First-principles data

According to GGA-PBEsol, a neutral vacancy on the ruthenium sublattice (VRu) in NiRuSi₂Zr in I4̄m2, no. 119 (25-atom cell, from the pure elements) (remark: doubtful: it includes the strain energy of another functional's geometry) has a defect formation enthalpy ΔHf of 1.5 eV. At the GGA-PBE level, a neutral manganese-on-chromium antisite (MnCr) in spinel Cr₂MnS₄ in Fd3̄m, no. 227 (28-atom cell, from the pure elements) (remark: not the ground state) shows a defect formation enthalpy ΔHf of 0.8 eV. At the SCAN level, a neutral Ge vacancy (site 2 of 2) in Ge3SiO8 in C2/m (36-atom cell, from the pure elements) (remark: doubtful: it includes the strain energy of another functional's geometry) shows a defect formation enthalpy ΔHf of 11.9 eV. At the GGA-PBEsol level, a neutral O interstitial in GeSi5 in Cm (36-atom cell, Ge-rich) shows a defect formation enthalpy ΔHf of -3.2 eV.